Computed values

compound & symmetry & system & theory & remark & result \\
\hline
tetragonal zirconium tungsten oxide (ZrWO5) & I4mm & - & PBEsol & - & lowest optical-branch frequency at the BZ center (negative for an imaginary mode) -164.7 cm-1; one-third of the trace of the high-frequency dielectric tensor 4.151; directionally averaged long-wavelength refractive index 2.037 \\
epsilon-iron & - & -1.5% uniaxial deformation along [11-20] & PBE & doubtful & lowest optical-branch frequency at the BZ center (negative for an imaginary mode) 234.1 cm-1 \\